Computed values

[r²SCAN] tetragonal Ir4La2Si3Zn in P-4m2: ρλ along the worst axis = 21.6 ×10⁻¹⁶ Ω m²
[r²SCAN] monoclinic Au2InMg8 in C2/m: main component Vzz of the EFG tensor at In = 4.37 ×10²¹ V/m², asymmetry parameter of the electric field gradient at In = 0.63, magnitude of CQ(In) = 81.7 MHz, highest pure quadrupole resonance frequency of indium = 13.2 MHz
[r²SCAN+U] triclinic AgF6Ni2 in P-1: hole mass mh at 7 degrees from [10−1] = 2.5 m0, hole mass mh at 34 degrees from [1−10] = 14 m0, effective mass of holes at 19° to the ac-plane normal = 17 m0
[r²SCAN] ScPd5P in P4/mmm: electronic density of states at the Fermi level N(EF) = 0.25 per eV per atom
[r²SCAN] Ta2Ru2SbAs in Pm, 99Ru Mössbauer spectrum: mean isomer shift δ with respect to metallic ruthenium = -0.18 mm/s
[r²SCAN+rVV10] triclinic C20H30N10P2PtS2 in P-1: ∂Eg/∂p = -67.9 meV/GPa, calculated V(dE_g/dV) = 0.93 eV, calculated aV (lowest direct gap) = 0.79 eV, bulk modulus B = 13.8 GPa
[r²SCAN] TaIrZn in P-62m: electronic density of states at the Fermi level N(EF) = 0.72 per eV per atom
[r²SCAN] TiNb in P21/m: net magnetization = 0.011 T, spin polarization at EF = 1 %
[r²SCAN] tetragonal Ga6YZr in P4/mmm: N_4d(EF) of Y in states/(eV·Y atom) = 0.27, N_4d(EF) of Zr in states/(eV·Zr atom) = 0.42, N_4s(EF) of Ga in states/(eV·Ga atom) = 0.072, N_4p(EF) of Ga in states/(eV·Ga atom) = 0.16
[r²SCAN] orthorhombic La2Zn in Pnma: ρλ along the worst axis = 44.6 ×10⁻¹⁶ Ω m²
[r²SCAN+U] trigonal Cs3F9Mn2Sr in P-3m1: mean Cs Bader volume = 31.5 Å3, mean Sr Bader volume = 16.2 Å3, mean Mn Bader volume = 10.1 Å3, mean F Bader volume = 15.1 Å3
[r²SCAN+rVV10] La12Co5Pt in C2/m: mean La Bader volume = 32.5 Å3, mean Co Bader volume = 25.1 Å3, mean Pt Bader volume = 34.1 Å3
[GW (G0W0@r²SCAN)] tetragonal Ag2MgS4Sn in P-42m: calculated minimum direct energy gap = 1.79 eV, quasiparticle weight at the valence band maximum = 0.75, quasiparticle renormalization factor Z at the CBM = 0.78, calculated E_gap with SO coupling = 1.76 eV, calculated lowest direct bandgap including spin-orbit interaction = 1.76 eV
[r²SCAN+U] cubic CdF6MnTl2 in Fm-3m: occupation n_6s per Tl atom = 1.9, normalized first moment of the occupied Tl 6s projected density of states about the VBM = -3.87 eV, occupation n_6p per Tl atom = 0.5, normalized first moment of the occupied Tl 6p projected density of states about the VBM = -4.62 eV, occupation n_4d per Cd atom = 9.9, normalized first moment of the occupied Cd 4d projected density of states about the VBM = -7.29 eV
[r²SCAN] orthorhombic Al2La3Zn9 in Immm: real part of the dielectric function at 633 nm = -3.3, imaginary relative permittivity (2nk) at 633 nm = 29
[r²SCAN] tetragonal IrPdSnZn in I-4m2: intraband plasma frequency = 6.25 eV, r.m.s. Fermi speed = 8.76 ×10⁵ m/s, electrical resistivity times electron MFP = 12.0 ×10⁻¹⁶ Ω m², min. plasma freq. = 5.08 eV, largest principal value of ωp = 8.11 eV, resistivity–mean free path product along the best axis = 7.31 ×10⁻¹⁶ Ω m²
[r²SCAN] cubic AlPdPtSc in F-43m: occupation n_3p per Al atom = 2.4, centre of gravity of the occupied Al 3p states with respect to the Fermi energy = -3.59 eV
[r²SCAN] tetragonal CuIrRh2 in P4/mmm: shear modulus G = 139 GPa, elastic modulus (E) = 354 GPa, Poisson ratio (ν) = 0.27, density = 14.3 g/cm3, bulk modulus B = 257 GPa, universal anisotropy index A^U = 0.46
[r²SCAN] orthorhombic Ba2PtSn3 in Fmmm: calculated energy gap = 0.00 eV
[r²SCAN] orthorhombic Ge4Ho3Pd4 in Immm: formation enthalpy = -0.96 eV per atom
[r²SCAN] orthorhombic GaNiPd14 in Amm2: net magnetic moment μ = 0.28 μ_B/atom
[r²SCAN+rVV10] Li2Pt(OH)6 in P-3: cell volume per atom = 7.3 Å3/atom
[r²SCAN] tetragonal LaPd3Sc2 in P4/mmm: N_5d(EF) of La in states/(eV·La atom) = 1.34, N_4f(EF) of La in states/(eV·La atom) = 0.15, N_3d(EF) of Sc in states/(eV·Sc atom) = 0.79, N_4d(EF) of Pd in states/(eV·Pd atom) = 0.17
[r²SCAN+rVV10] monoclinic Cs2SeTe2Tl2 in C2/m: main component Vzz of the EFG tensor at Cs = 7.29 ×10²¹ V/m², asymmetry parameter of the electric field gradient at Cs = 0.19, magnitude of CQ(Cs) = 0.605 MHz, highest pure quadrupole resonance frequency of cesium = 0.129 MHz, main component Vzz of the EFG tensor at Tl = -13.8 ×10²¹ V/m², asymmetry parameter of the electric field gradient at Tl = 0.74